crystal; symmetry; system; method; largest local magnetic moment (spin contribution) [μB]
ErTi2Ga4 intermetallic; I4/mmm, tetragonal; -; MS-B86bl; 2.742
Tl2LiMnH6 (thallium lithium manganese hydride); P-3m1, trigonal; at 6 GPa; HSE12s; 1.748